Relaxed structures from a DFT study of Pt on W's site at the 1/2⟨111⟩ 71° mixed dislocation in W (Im-3m)

They can include metastable forms and reference structures, such as a clean host or a free molecule. Learned potentials proposed many of the starting structures, and made any amorphous part.

The defect in the dipole's cell (PtW608), relaxed in PBEsol with the first 420 atoms held:
609
Lattice="37.532 0 -0.4553 1.2473 31.2353 0.4388 0 0 8.1959" pbc="T T T"
W 36.922 8.81 -0.157
W 33.022 10.916 -0.154
W 36.726 13.341 -0.213
W 29.279 4.149 -0.1
W 21.42 4.219 -0.142
W 37.208 4.397 -0.07
W 25.363 6.362 -0.116
W 33.159 6.452 -0.11
W 17.566 6.561 -0.118
W 29.231 8.595 -0.12
W 21.526 8.669 -0.101
W 25.385 10.83 -0.106
W 17.797 11.057 -0.054
W 29.192 13.066 -0.135
W 21.614 13.177 -0.065
W 37.399 0.061 0.01
W 13.908 8.953 -0.039
W 6.756 9.249 0.12
W 10.371 11.446 0.058
W 6.653 13.708 0.131
W 2.994 11.273 0.212
W 3.523 6.744 0.343
W 3.838 2.419 0.469
W 7.911 0.322 0.568
W 7.907 4.784 0.565
W 15.943 0.062 0.672
W 20.04 2.066 0.737
W 11.978 2.424 0.666
W 35.546 11.012 0.735
W 24.043 4.155 0.781
W 31.907 4.207 0.823
W 16.131 4.413 0.751
W 27.957 6.356 0.797
W 20.171 6.474 0.792
W 35.771 6.537 0.798
W 12.288 6.76 0.789
W 24.091 8.611 0.802
W 31.803 8.641 0.783
W 16.423 8.842 0.838
W 27.934 10.818 0.79
W 20.313 10.959 0.836
W 24.13 13.098 0.822
W 31.718 13.124 0.751
W 35.968 2.169 0.872
W 12.826 11.303 0.92
W 16.62 13.393 0.892
W 20.399 15.504 0.876
W 16.709 17.959 0.935
W 9.076 9.259 1.008
W 9.16 13.718 0.997
W 12.926 15.843 0.955
W 9.161 18.182 1.005
W 5.337 20.39 1.029
W 12.977 20.359 0.983
W 16.852 22.491 0.982
W 9.16 22.655 1.008
W 13.052 24.835 1.013
W 5.264 24.85 1.003
W 17.036 26.93 1.043
W 9.16 27.111 1.008
W 5.193 29.272 0.968
W 13.122 29.267 1.047
W 5.451 11.428 1.072
W 1.678 13.475 1.123
W 5.385 15.907 1.051
W 1.591 18.018 1.079
W 1.912 8.925 1.174
W 2.36 4.516 1.311
W 6.277 6.861 1.318
W 2.561 0.18 1.399
W 6.558 2.53 1.437
W 10.575 0.283 1.526
W 14.682 2.297 1.61
W 10.719 4.663 1.593
W 34.229 13.221 1.635
W 37.92 15.684 1.569
W 26.66 4.128 1.707
W 18.784 4.309 1.671
W 34.549 4.293 1.742
W 22.768 6.404 1.702
W 30.556 6.389 1.712
W 14.949 6.658 1.708
W 26.66 8.584 1.707
W 18.968 8.748 1.732
W 34.368 8.715 1.682
W 30.483 10.849 1.685
W 22.843 10.88 1.731
W 26.659 13.057 1.709
W 11.452 9.096 1.848
W 15.3 11.17 1.795
W 19.111 13.28 1.779
W 22.894 15.396 1.759
W 15.421 15.735 1.838
W 19.2 17.846 1.822
W 7.911 11.514 1.931
W 11.654 13.638 1.864
W 7.902 15.95 1.929
W 11.69 18.141 1.892
W 15.507 20.279 1.878
W 7.886 20.421 1.924
W 4.017 22.598 1.932
W 11.729 22.629 1.912
W 15.649 24.765 1.923
W 7.863 24.883 1.917
W 3.912 27.032 1.891
W 11.777 27.084 1.933
W 7.839 29.327 1.903
W 4.376 9.074 2.019
W 4.16 13.613 1.998
W 4.102 18.114 1.963
W 15.78 29.173 1.978
W 19.877 31.177 2.043
W 0.517 11.131 2.072
W 0.861 6.637 2.158
W 5.245 0.282 2.342
W 1.129 2.289 2.257
W 5.096 4.655 2.27
W 9.261 2.533 2.429
W 13.256 0.18 2.469
W 17.369 2.176 2.541
W 9.531 6.867 2.54
W 36.726 13.341 2.519
W 29.279 4.149 2.632
W 21.42 4.219 2.59
W 13.451 4.529 2.555
W 25.363 6.362 2.616
W 33.159 6.452 2.622
W 17.566 6.561 2.614
W 29.231 8.595 2.612
W 21.526 8.669 2.631
W 36.922 8.81 2.575
W 25.385 10.83 2.626
W 33.022 10.916 2.578
W 29.192 13.066 2.597
W 37.399 0.061 2.742
W 37.208 4.397 2.662
W 13.908 8.953 2.693
W 17.797 11.057 2.678
W 21.614 13.177 2.667
W 14.137 13.515 2.74
W 17.91 15.619 2.723
W 10.371 11.446 2.79
W 10.42 15.925 2.807
W 14.206 18.062 2.78
W 6.628 18.173 2.849
W 18.023 20.182 2.768
W 10.435 20.409 2.82
W 6.588 22.644 2.835
W 14.294 22.57 2.815
W 18.254 24.677 2.832
W 10.456 24.877 2.831
W 6.541 27.09 2.815
W 2.529 29.18 2.769
W 10.478 29.326 2.844
W 6.756 9.249 2.852
W 2.994 11.273 2.944
W 6.653 13.708 2.863
W 2.88 15.809 2.904
W 2.798 20.323 2.869
W 14.401 27.02 2.856
W 18.451 29.062 2.905
W 3.523 6.744 3.075
W 3.838 2.419 3.201
W 7.911 0.322 3.3
W 7.907 4.784 3.297
W 15.943 0.062 3.404
W 11.978 2.424 3.398
W 20.04 2.066 3.469
W 24.043 4.155 3.513
W 16.131 4.413 3.483
W 27.957 6.356 3.529
W 20.171 6.474 3.524
W 35.771 6.537 3.53
W 12.288 6.76 3.521
W 24.091 8.611 3.534
W 31.803 8.641 3.515
W 27.934 10.818 3.522
W 35.546 11.012 3.467
W 31.718 13.124 3.483
W 35.968 2.169 3.604
W 31.907 4.207 3.555
W 16.423 8.842 3.57
W 20.313 10.959 3.568
W 24.13 13.098 3.554
W 16.62 13.393 3.624
W 20.399 15.504 3.608
W 9.076 9.259 3.741
W 12.826 11.303 3.652
W 9.16 13.718 3.729
W 12.926 15.843 3.687
W 16.709 17.959 3.667
W 9.161 18.182 3.737
W 12.977 20.359 3.715
W 16.852 22.491 3.714
W 9.16 22.655 3.74
W 13.052 24.835 3.745
W 5.264 24.85 3.735
W 9.16 27.111 3.74
W 5.193 29.272 3.7
W 5.451 11.428 3.804
W 5.385 15.907 3.783
W 1.591 18.018 3.811
W 5.337 20.39 3.761
W 17.036 26.93 3.775
W 13.122 29.267 3.779
W 1.912 8.925 3.906
W 1.678 13.475 3.855
W 2.36 4.516 4.043
W 6.277 6.861 4.05
W 2.561 0.18 4.131
W 6.558 2.53 4.169
W 10.576 0.283 4.258
W 14.682 2.297 4.342
W 10.719 4.663 4.325
W 37.92 15.684 4.301
W 26.66 4.128 4.439
W 18.784 4.309 4.403
W 22.768 6.404 4.434
W 30.556 6.389 4.444
W 14.949 6.658 4.44
W 26.66 8.584 4.439
W 34.368 8.715 4.414
W 30.483 10.849 4.417
W 26.659 13.057 4.441
W 34.229 13.221 4.367
W 34.549 4.293 4.474
W 18.968 8.748 4.464
W 22.843 10.88 4.463
W 15.3 11.17 4.526
W 19.111 13.28 4.511
W 22.894 15.396 4.491
W 11.452 9.096 4.58
W 11.655 13.638 4.596
W 15.421 15.735 4.57
W 19.2 17.846 4.554
W 11.69 18.141 4.624
W 15.507 20.279 4.61
W 11.729 22.629 4.644
W 7.863 24.883 4.649
W 3.912 27.032 4.623
W 7.839 29.327 4.635
W 7.911 11.514 4.663
W 4.16 13.613 4.73
W 7.902 15.95 4.661
W 4.102 18.114 4.695
W 7.886 20.421 4.656
W 4.017 22.598 4.664
W 15.649 24.765 4.655
W 11.777 27.084 4.665
W 15.78 29.173 4.71
W 4.376 9.074 4.751
W 0.517 11.131 4.804
W 19.877 31.177 4.775
W 0.861 6.637 4.89
W 1.129 2.289 4.989
W 5.096 4.655 5.002
W 5.245 0.282 5.074
W 13.256 0.18 5.201
W 9.261 2.533 5.161
W 17.369 2.176 5.273
W 21.42 4.219 5.322
W 13.451 4.529 5.287
W 25.363 6.362 5.348
W 17.566 6.561 5.346
W 9.53 6.866 5.272
W 29.231 8.595 5.344
W 36.922 8.81 5.307
W 33.022 10.916 5.31
W 29.192 13.066 5.329
W 36.726 13.341 5.251
W 29.279 4.149 5.364
W 37.207 4.397 5.394
W 33.159 6.452 5.354
W 21.526 8.669 5.363
W 13.908 8.953 5.425
W 25.385 10.83 5.358
W 17.797 11.057 5.41
W 21.614 13.177 5.399
W 37.399 0.061 5.474
W 10.371 11.446 5.522
W 14.137 13.515 5.472
W 17.91 15.619 5.455
W 10.42 15.925 5.539
W 14.206 18.062 5.511
W 18.023 20.182 5.5
W 14.294 22.57 5.547
W 6.541 27.09 5.547
W 2.529 29.18 5.501
W 6.756 9.249 5.584
W 6.653 13.708 5.595
W 2.88 15.809 5.636
W 6.628 18.173 5.581
W 2.798 20.323 5.601
W 10.435 20.409 5.552
W 6.588 22.644 5.567
W 18.254 24.677 5.564
W 10.456 24.877 5.563
W 14.401 27.02 5.588
W 18.451 29.062 5.637
W 10.478 29.326 5.576
W 2.994 11.273 5.676
W 3.523 6.744 5.807
W 3.838 2.419 5.933
W 7.911 0.322 6.032
W 7.907 4.784 6.029
W 15.943 0.062 6.136
W 11.978 2.424 6.13
W 20.04 2.066 6.201
W 24.043 4.155 6.245
W 16.131 4.413 6.215
W 31.803 8.641 6.246
W 35.546 11.012 6.199
W 31.718 13.124 6.215
W 35.968 2.169 6.336
W 31.907 4.207 6.287
W 27.957 6.356 6.261
W 20.171 6.474 6.256
W 35.771 6.537 6.262
W 12.288 6.76 6.253
W 24.091 8.611 6.266
W 16.423 8.842 6.302
W 27.934 10.818 6.254
W 20.313 10.959 6.3
W 24.13 13.098 6.286
W 20.399 15.504 6.34
W 12.826 11.303 6.384
W 16.62 13.393 6.356
W 12.926 15.843 6.419
W 16.709 17.959 6.399
W 12.977 20.359 6.447
W 16.852 22.491 6.446
W 5.193 29.272 6.432
W 9.076 9.26 6.472
W 5.451 11.428 6.536
W 9.16 13.718 6.46
W 5.385 15.907 6.515
W 1.591 18.018 6.543
W 9.161 18.182 6.469
W 5.337 20.39 6.493
W 9.16 22.655 6.472
W 13.052 24.835 6.477
W 5.264 24.85 6.467
W 17.036 26.93 6.507
W 9.16 27.111 6.472
W 13.122 29.267 6.511
W 1.912 8.925 6.638
W 1.678 13.475 6.587
W 2.36 4.516 6.775
W 6.277 6.861 6.782
W 2.561 0.18 6.863
W 6.558 2.53 6.901
W 10.575 0.283 6.99
W 37.92 15.684 7.033
W 14.682 2.297 7.074
W 18.784 4.309 7.135
W 10.719 4.663 7.057
W 34.368 8.715 7.146
W 30.483 10.849 7.149
W 34.229 13.221 7.099
W 26.66 4.128 7.171
W 34.549 4.293 7.206
W 22.768 6.404 7.166
W 30.556 6.389 7.176
W 14.949 6.658 7.172
W 26.66 8.584 7.171
W 18.968 8.748 7.196
W 22.843 10.88 7.195
W 26.659 13.057 7.173
W 19.111 13.28 7.243
W 22.894 15.396 7.223
W 11.452 9.096 7.312
W 15.3 11.17 7.259
W 11.654 13.638 7.328
W 15.421 15.735 7.302
W 19.2 17.846 7.286
W 15.507 20.279 7.342
W 7.911 11.514 7.395
W 7.902 15.95 7.393
W 4.102 18.114 7.427
W 11.69 18.141 7.356
W 7.886 20.421 7.388
W 4.017 22.598 7.396
W 11.729 22.629 7.376
W 15.649 24.765 7.387
W 7.863 24.883 7.381
W 3.912 27.032 7.355
W 11.777 27.084 7.397
W 15.78 29.173 7.442
W 7.839 29.327 7.367
W 4.376 9.074 7.483
W 0.517 11.131 7.536
W 4.16 13.613 7.462
W 19.877 31.177 7.507
W 0.861 6.637 7.622
W 1.129 2.289 7.721
W 5.096 4.655 7.734
W 5.245 0.282 7.806
W 13.256 0.18 7.933
W 9.261 2.532 7.893
W 17.369 2.176 8.005
W 13.451 4.529 8.019
W 9.531 6.866 8.004
W 14.137 13.515 8.204
W 17.91 15.619 8.187
W 14.206 18.062 8.244
W 18.023 20.182 8.232
W 2.529 29.18 8.234
W 10.42 15.925 8.271
W 6.628 18.173 8.313
W 2.798 20.323 8.333
W 10.435 20.409 8.284
W 6.588 22.644 8.299
W 14.294 22.57 8.279
W 18.254 24.677 8.296
W 10.456 24.877 8.295
W 14.401 27.02 8.32
W 6.541 27.09 8.279
W 10.478 29.326 8.308
W 2.88 15.809 8.368
W 18.451 29.062 8.369
W 25.343 1.913 -0.13
W 33.286 2.053 -0.055
W 26.151 24.355 0.121
W 22.351 26.718 0.155
W 22.56 31.064 0.244
W 26.541 28.71 0.281
W 30.568 30.94 0.371
W 30.675 26.485 0.45
W 34.679 28.939 0.456
W 35.312 20.1 0.643
W 34.973 24.596 0.551
W 35.433 15.55 0.69
W 31.664 17.622 0.719
W 31.473 22.168 0.702
W 27.981 1.908 0.81
W 27.919 15.293 0.786
W 24.171 17.608 0.85
W 27.926 19.743 0.783
W 20.524 20.069 0.92
W 24.386 22.152 0.876
W 1.456 22.524 1.033
W 20.859 24.58 1.005
W 1.27 26.947 0.972
W 25.069 26.586 1.115
W 21.13 28.947 1.102
W 25.239 30.964 1.188
Pt 28.705 24.293 1.258
W 29.252 28.685 1.276
W 33.249 31.047 1.313
W 33.45 26.705 1.401
W 37.379 29.069 1.385
W 37.811 20.224 1.524
W 33.929 22.299 1.541
W 37.585 24.702 1.462
W 34.147 17.756 1.591
W 30.384 19.817 1.647
W 22.698 1.974 1.665
W 30.624 1.961 1.746
W 30.435 15.332 1.664
W 26.665 17.532 1.718
W 26.789 22.016 1.703
W 23.003 19.943 1.796
W 19.398 22.394 1.877
W 23.501 24.481 1.918
W 19.683 26.827 1.962
W 23.827 28.826 2.047
W 27.907 30.916 2.143
W 27.844 26.558 2.195
W 31.963 28.796 2.24
W 35.947 31.173 2.249
W 36.139 26.839 2.328
W 36.44 22.425 2.416
W 32.309 24.471 2.37
W 32.941 15.426 2.542
W 36.63 17.892 2.472
W 32.843 19.947 2.506
W 25.342 1.915 2.603
W 25.402 15.319 2.639
W 29.171 17.538 2.583
W 29.144 22.023 2.603
W 33.286 2.054 2.676
W 21.688 17.727 2.706
W 25.46 19.808 2.657
W 21.915 22.287 2.756
W 2.662 24.788 2.823
W 26.23 24.4 2.896
W 22.352 26.716 2.887
W 26.535 28.728 3.024
W 22.559 31.065 2.976
W 30.708 26.54 3.149
W 30.57 30.945 3.103
W 34.681 28.941 3.186
W 34.958 24.597 3.282
W 35.434 15.551 3.422
W 35.316 20.098 3.376
W 31.497 22.137 3.441
W 27.98 1.907 3.543
W 27.918 15.292 3.517
W 31.664 17.622 3.451
W 27.924 19.746 3.509
W 24.172 17.609 3.583
W 24.387 22.158 3.599
W 20.524 20.07 3.652
W 20.861 24.58 3.736
W 1.271 26.947 3.704
W 1.457 22.524 3.765
W 25.068 26.595 3.848
W 21.13 28.948 3.834
W 25.237 30.966 3.923
W 29.259 28.705 4.017
W 33.249 31.047 4.046
W 29.537 24.36 4.066
W 33.453 26.713 4.13
W 37.379 29.069 4.117
W 37.586 24.702 4.192
W 34.147 17.755 4.325
W 37.812 20.225 4.256
W 33.934 22.298 4.277
W 22.698 1.974 4.398
W 30.436 15.333 4.396
W 26.666 17.532 4.449
W 30.384 19.81 4.378
W 26.77 22 4.43
W 30.623 1.961 4.479
W 23.002 19.942 4.529
W 19.398 22.395 4.608
W 23.509 24.483 4.649
W 19.683 26.827 4.694
W 23.827 28.828 4.78
W 27.903 26.444 4.888
W 27.905 30.911 4.878
W 31.967 28.796 4.973
W 35.947 31.173 4.981
W 36.446 22.427 5.149
W 32.309 24.48 5.089
W 36.142 26.838 5.059
W 36.631 17.893 5.205
W 32.842 19.951 5.238
W 25.343 1.914 5.335
W 32.941 15.427 5.275
W 29.168 17.534 5.315
W 29.098 22.005 5.327
W 33.285 2.053 5.409
W 25.402 15.319 5.371
W 21.688 17.727 5.437
W 25.463 19.809 5.388
W 21.915 22.286 5.486
W 26.226 24.372 5.605
W 2.661 24.788 5.555
W 22.351 26.719 5.617
W 22.559 31.064 5.709
W 26.549 28.703 5.752
W 30.571 30.946 5.837
W 30.72 26.556 5.897
W 34.682 28.943 5.92
W 34.967 24.597 6.015
W 35.315 20.099 6.11
W 27.919 15.293 6.249
W 35.433 15.551 6.154
W 31.666 17.622 6.184
W 27.925 19.737 6.247
W 31.474 22.152 6.169
W 27.98 1.907 6.275
W 24.172 17.61 6.315
W 24.38 22.157 6.338
W 20.524 20.069 6.384
W 1.27 26.947 6.435
W 1.456 22.524 6.496
W 20.862 24.58 6.468
W 25.071 26.588 6.575
W 21.13 28.947 6.567
W 29.247 28.685 6.744
W 25.24 30.962 6.652
W 37.379 29.069 6.85
W 33.249 31.045 6.78
W 29.63 24.356 6.867
W 37.587 24.702 6.924
W 33.454 26.707 6.863
W 37.812 20.224 6.989
W 33.933 22.301 7
W 22.697 1.974 7.13
W 30.435 15.332 7.128
W 34.148 17.756 7.058
W 30.383 19.802 7.105
W 30.623 1.961 7.211
W 26.665 17.531 7.182
W 26.767 21.99 7.156
W 23.003 19.942 7.26
W 19.398 22.394 7.34
W 23.481 24.481 7.377
W 19.682 26.828 7.426
W 23.829 28.824 7.509
W 27.865 26.444 7.606
W 27.907 30.909 7.609
W 31.959 28.788 7.712
W 35.947 31.174 7.713
W 32.341 24.472 7.832
W 36.143 26.839 7.791
W 36.63 17.893 7.937
W 36.442 22.425 7.881
W 32.94 15.427 8.006
W 29.17 17.534 8.049
W 32.834 19.965 7.97
W 29.098 21.993 8.05
W 25.402 15.318 8.103
W 25.464 19.811 8.123
W 21.687 17.727 8.17
W 21.915 22.286 8.22
W 2.661 24.788 8.287
